Calculated properties

tetragonal AgCu<sub>2</sub>AsS<sub>4</sub> (I-4, #82), (102) face / r²SCAN+rVV10 (remark: may be polar) / E<sub>surf</sub> 0.47 J/m2
rhombohedral Cu<sub>3</sub>HgS<sub>8</sub> (R-3, #148), (11-20) face / r²SCAN+rVV10 / E<sub>surf</sub> 0.58 J/m2
Al2SiSe (I-42d), (110) surface / r²SCAN / E<sub>surf</sub> 0.78 J/m2
Ti5VNi4 (P4/m), (110) surface / r²SCAN / E<sub>surf</sub> 2.26 J/m2
Cs2SrHgBi2 (Pmc21), (011) surface / r²SCAN (remark: may be polar) / E<sub>surf</sub> 0.25 J/m2
PtZnSi (F-43m), (111) surface / r²SCAN / E<sub>surf</sub> 1.02 J/m2
orthorhombic Na<sub>2</sub>Ti<sub>2</sub>NbTe<sub>5</sub> (Pmm2, #25), (001) face / r²SCAN / E<sub>surf</sub> 0.46 J/m2
monoclinic GeO<sub>2</sub> (P2<sub>1</sub>/c, #14), (101) face / r²SCAN / E<sub>surf</sub> 1.33 J/m2
MnFe6In3GaTiO18 (P3), (01-11) surface / r²SCAN+U / E<sub>surf</sub> 1.40 J/m2
orthorhombic ZnSn<sub>3</sub>Sb<sub>2</sub> (Pmma, #51), (010) face / r²SCAN+rVV10 / E<sub>surf</sub> 0.61 J/m2
trigonal Hf<sub>2</sub>VRu<sub>3</sub> (P-3m1, #164), (10-13) face / r²SCAN / E<sub>surf</sub> 2.52 J/m2
Cs3As7 (F-43m), (110) surface / r²SCAN (remark: perhaps lowered by a distortion) / E<sub>surf</sub> 0.01 J/m2
hexagonal KMnP (P6<sub>3</sub>/mmc, #194), (10-11) face / r²SCAN / E<sub>surf</sub> 0.53 J/m2
BiTaO4 (Pnna), (010) surface / r²SCAN (remark: may be polar) / E<sub>surf</sub> 1.56 J/m2
cubic HfMn<sub>3</sub>Co<sub>8</sub>Si<sub>4</sub> (Pm-3m, #221), (221) face / r²SCAN / E<sub>surf</sub> 2.58 J/m2
monoclinic YBiFeMoO<sub>7</sub> (Cc, #9), (11-1) face / r²SCAN+rVV10 / E<sub>surf</sub> 0.91 J/m2
tetragonal ZrNbFe<sub>2</sub>Ru<sub>2</sub>Sn<sub>2</sub> (P-4m2, #115), (001) face / r²SCAN+rVV10 / E<sub>surf</sub> 2.22 J/m2
monoclinic Li<sub>2</sub>Hf<sub>2</sub>IrPtAlSn (Cc, #9), (20-1) face / r²SCAN (remark: may be polar) / E<sub>surf</sub> 1.81 J/m2
hexagonal Ti<sub>3</sub>GaB<sub>8</sub> (P6/mmm, #191), (10-11) face / r²SCAN / E<sub>surf</sub> 2.48 J/m2
Ni2Pd6H (Fm-3m), (311) surface / r²SCAN / E<sub>surf</sub> 1.55 J/m2
hexagonal PaOs<sub>3</sub>B (P-6m2, #187), (10-10) face / r²SCAN / E<sub>surf</sub> 2.15 J/m2
cubic V<sub>2</sub>SiO<sub>4</sub> (Fd-3m, #227), (100) face / r²SCAN+U (remark: may be polar) / E<sub>surf</sub> 1.73 J/m2
Pd3AgSe (Pa-3), (110) surface / r²SCAN / E<sub>surf</sub> 1.03 J/m2
trigonal Ti<sub>2</sub>N<sub>2</sub>S (P-3m1, #164), (01-12) face / r²SCAN / E<sub>surf</sub> 0.85 J/m2